First-principles data

At the GGA-PBE level, the (010) face of CGe₄Si₃Sn₂ [Imm2] (thickness t = 7.9 Å) shows a mean density of states in a window of roughly ±0.2 eV centred on EF of 0.364 states/eV per atom. According to GGA-PBEsol, hcp cesium has a mean density of states in a window of roughly ±0.2 eV centred on EF of 1.245 states/eV per atom and an average electron speed at the Fermi level of 4.973 10⁵ m/s. At the WC level, TaNb2C3 [Immm] shows a mean density of states in a window of roughly ±0.2 eV centred on EF of 0.337 states/eV per atom. At the GGA-PBE level, the (101) face of NiRuSi₄ [P4/mmm] (thickness t = 6.4 Å) shows a mean density of states in a window of roughly ±0.2 eV centred on EF of 0.446 states/eV per atom. According to PBEsol+D3(BJ), the (111) face of gold (thickness t = 16.5 Å) has a mean density of states in a window of roughly ±0.2 eV centred on EF of 0.299 states/eV per atom. According to GGA-PBE, the (101) surface of θ-Al2Cu [I4/mcm] (5.6 Å film) has a mean density of states in a window of roughly ±0.2 eV centred on EF of 0.318 states/eV per atom. At the RPBE level, B1 niobium carbide shows a mean density of states in a window of roughly ±0.2 eV centred on EF of 0.372 states/eV per atom and an average electron speed at the Fermi level of 8.006 10⁵ m/s. At the r2SCAN+rVV10 level, the (100) face of Co₂NiSi₆ [I4/mmm] (thickness t = 5.7 Å) shows a mean density of states in a window of roughly ±0.2 eV centred on EF of 0.472 states/eV per atom. At the GGA-PBEsol level, AlCNbTi [P6̄m2] shows a mean density of states in a window of roughly ±0.2 eV centred on EF of 0.340 states/eV per atom. At the LDA level, a (100) slab of nickel monosilicide (about 8 Å thick, with germanium in place of the outermost silicon) shows a mean density of states in a window of roughly ±0.2 eV centred on EF of 0.577 states/eV per atom. According to GGA-PBE, the (001) face of yttrium monoxide [Fm3̄m] (thickness t = 9.6 Å) has a mean density of states in a window of roughly ±0.2 eV centred on EF of 0.454 states/eV per atom. According to r²SCAN, the (100) surface of La2Sb [I4/mmm] (9.3 Å film) has a mean density of states in a window of roughly ±0.2 eV centred on EF of 1.265 states/eV per atom.